Calculated properties

Within HSE06 on r2SCAN geometries, rhombohedral InGaZnO4 (R3m) with Te substituting for 11.1% of the In (1.4×10²¹ dopants per cm³) (crystal with Ga and Zn in separate layers, periodic array of neutral dopants, at the undoped r2SCAN lattice, site symmetry m, no spin-orbit coupling) (remark: not checked against measurements; another form is close in energy, and other methods may prefer it) is found to have a computed Te s gap-level centroid, E − E_VBM of 1.07 eV, a computed bottom of the Te s in-gap level, above E_VBM of 1.04 eV, a computed E_top − E_VBM of the Te s in-gap band of 1.11 eV, an occupancy of the Te s gap level of 100 % and a Te-atom weight of the Te s gap level of 27 %.